Sc6ZnSiO2 (space group Fm-3m) by HSE06 → theoretical band gap 0.00 eV